First-principles data

[DFT (LDA)] TaHf3S2Te5Se [No. 6], -3% (010) biaxial strain: density of states within about 0.4 eV of the Fermi level = 0.411 states/eV per atom
[mBJ] CdMg3Te4 [Pmm2]: hole mass (harmonic mean over directions) = 0.573 m_e, median energy of the optical transitions = 5.545 eV
[OFR2] Heusler MnCo2Sb [Fm-3m]: density of states within about 0.2 eV of the Fermi level = 0.210 states/eV per atom, mean Fermi velocity = 7.602 10⁵ m/s, spin polarisation near the Fermi level = 99.40 %, largest spin moment on one atom = 3.519 μB
[PET-OMat-S+D3(BJ) (machine-learned potential)] Hf4SnS7Se3 [P3m1], +2.4% uniaxial strain along [11-20]: energy relative to the unstrained cell = 4.754 meV/atom, uniaxial stress, positive in tension = 2.767 GPa
[DFT-r2SCAN] AgPtF6 [No. 148], at 12 gigapascals: lattice constant a = 4.846 Å, lattice constant c = 13.52 Å, density = 7.553 g/cm³, mean distance to the nearest neighbour = 1.951 Å, shortest distance from Ag to its first shell of neighbours = 2.188 Å, longest distance from Ag to its first shell of neighbours = 2.188 Å
[DFT-HSE06] SrWO4 [I41/amd]: computed band gap = 6.16 eV
[SCAN] PbRuLa3 [No. 221], fixed La3RuSn cell: density of states within about 0.2 eV of the Fermi level = 0.527 states/eV per atom
[SevenNet-0 (machine-learned potential)] GeSi2 [No. 164], +1.2% (0001) biaxial strain: volume = 21.8 Å³ per atom